Compound  Space group  System  Theory  Remark  Mn–O nearest-neighbour bond length for charge -2 [Å]  off-center displacement of Mn (charge state -2) [Å]
HfZrO4  Cmmm  Mn on Hf's site  DFT-HSE06  this charge state isn't settled  2.14  0.00